Computed values

Calculations on (CH3)2NNH2 on N-terminated ε-TaN(10-11) with optB88-vdW//rev-vdW-DF2 (remark: the same calculation in rev-vdW-DF2 missed its lab check on binding energies) yield a G_ads (harmonic), 10 Pa, 200 °C of -0.74 eV, a G_ads (harmonic), 10 Pa, 300 °C of -0.47 eV and a G_ads (harmonic), 10 Pa, 400 °C of -0.19 eV.
Calculations on a free-standing (111) film of 5 cation layers cut from polar orthorhombic (Pca21) Hf0.5Zr0.5O2 (polar axis c, Hf and Zr in alternate planes, with 5 H2O taken up on each face per 45 Å² cell) with PBEsol on r2SCAN+rVV10 geometries (remark: the same calculation in r2SCAN+rVV10 missed its lab check; includes the effect of the field from its faces' net charge) yield a total-energy change on adsorption per H2O added to the pristine slab (negative if stabilizing) of -1.058 eV.